First-principles data

PBE run on Y₃SbAs₂ (#71) finished: average distance between As and its 6 nearest neighbours = 2.948 Å